Crystal; Space group; Theory; Result
PdAu5In2; Pbam; r²SCAN; "ε′(633 nm) -7.2; imaginary part of the dielectric function at 633 nm 12"
Ca3Zn2Sn; No. 65; r²SCAN; "Ca 3d PDOS at E_F (states/eV/Ca atom) 0.53; Zn 3d PDOS at E_F (states/eV/Zn atom) 0.005; Sn 5s PDOS at E_F (states/eV/Sn atom) 0.029; Sn 5p PDOS at E_F (states/eV/Sn atom) 0.39"
Nb3Sb(PO4)6; Pc; r²SCAN; "hole eff. mass (6° from c) 5.8 m₀; hole effective mass along [010] 7.0 m₀; hole effective mass at 6 degrees from the direction perpendicular to the bc plane 9.0 m₀"
C6H8FeN10O2S2; No. 15; r2SCAN+rVV10; enthalpy of formation 0.0 eV/atom
CsNpCuPo3; No. 63; r2SCAN+rVV10; "abs(C_Q) for Cu 2.75 MHz; highest NQR transition frequency for Cu 1.38 MHz"
Gd3Y5O12; P1; r2SCAN shifted to the HSE06 gap; "RI (long-wavelength limit) 1.91; high-frequency dielectric constant 3.65; index of refraction n for 589 nm light 1.94; long-wavelength refractive-index anisotropy 0.000; optical birefringence at 589 nm 0.000; Abbe number 43"
V5B2S; I4/mcm; r²SCAN; "CIE 1976 lightness 79; a* 0.00; CIELAB b* 2; CIELAB chroma C* 2"
Sc2CrAlC; No. 123; r²SCAN; "EFG tensor eigenvalue V_zz for Sc -8.59 ×10²¹ V/m²; (V_xx − V_yy)/V_zz at the Sc site 0.22; abs(C_Q) for Sc 45.7 MHz; highest NQR transition frequency for Sc 9.75 MHz; EFG tensor eigenvalue V_zz for Cr -14.0 ×10²¹ V/m²; (V_xx − V_yy)/V_zz at the Cr site 0.00"